Simulation summary

With r2SCAN+rVV10, we obtain for the 4-cation-layer rutile (P42/mnm) TiO2(110) slab in vacuum (2×1 cell, with 1 × (O replaced by 2 F) on each face per 38 Å² cell) (remark: not checked against measurements; these methods wrongly put other TiO2 phases below rutile) an energy relative to the bulk rutile (P42/mnm) phase and free HF and H2O at 0 K of 50.1 meV per cation.